Calculated properties

Task: estimate the r²SCAN result for Cu2Au2Zn7 [C2/m].
Answer: elastic modulus c11 160 GPa, elastic modulus c12 83.9 GPa, elastic modulus c13 92.9 GPa, elastic modulus c22 176 GPa, elastic modulus c23 91.8 GPa and elastic modulus c33 188 GPa

Q: What does r²SCAN give for NiPtAs4 [P21/c]?
A: The elastic modulus c44 is 66.8 GPa, the elastic modulus c55 is 69.2 GPa, the elastic modulus c66 is 70.9 GPa, the elastic modulus c15 is 6.6 GPa, the elastic modulus c25 is -3.5 GPa and the elastic modulus c35 is -6.4 GPa.

Q: What does r²SCAN give for Mg3In2Sn6 [P-1]?
A: The elastic modulus c24 is 7.5 GPa, the elastic modulus c25 is -0.6 GPa, the elastic modulus c26 is -0.8 GPa, the elastic modulus c34 is 2.8 GPa, the elastic modulus c35 is 0.2 GPa and the elastic modulus c36 is 3.7 GPa.

Task: estimate the r²SCAN result for Y5Co4 [C2/m].
Answer: elastic modulus c46 5.4 GPa

Task: estimate the r²SCAN result for LiC2O2 [C2/m].
Answer: elastic modulus c44 12.0 GPa, elastic modulus c55 27.6 GPa, elastic modulus c66 15.1 GPa, elastic modulus c15 43.9 GPa, elastic modulus c25 4.0 GPa and elastic modulus c35 6.0 GPa

Q: What does r²SCAN give for Ti3CO [C2/c]?
A: The elastic modulus c44 is 90.7 GPa, the elastic modulus c55 is 115 GPa, the elastic modulus c66 is 92.9 GPa, the elastic modulus c15 is 4.1 GPa, the elastic modulus c25 is -11.7 GPa and the elastic modulus c35 is -8.9 GPa.

Q: What does r²SCAN give for Cs2Al2Sb2O7 [P-3m1]?
A: The elastic modulus c11 is 133 GPa, the elastic modulus c12 is 51.8 GPa, the elastic modulus c13 is 16.9 GPa, the elastic modulus c33 is 45.6 GPa, the elastic modulus c44 is 13.2 GPa and the elastic modulus c14 is -3.5 GPa.

Q: What does r²SCAN give for PtAg2Zn [P4/mmm]?
A: The elastic modulus c11 is 184 GPa, the elastic modulus c12 is 138 GPa, the elastic modulus c13 is 119 GPa, the elastic modulus c33 is 186 GPa, the elastic modulus c44 is 66.1 GPa and the elastic modulus c66 is 69.7 GPa.